Compound	Space group	System	Theory	Result
Ba$_{10}$Au$_3$I$_{17}$	P2$_1$/m, no. 11	compare: mixture	LDA	LDA equilibrium volume 37.14 A^3/atom; LDA-calculated formation enthalpy ΔH$_f$ at 0 K -1.632 eV/atom
Cr12FeSi26	I4/m	-	HSE	computed VBM–CBM gap 0.00 eV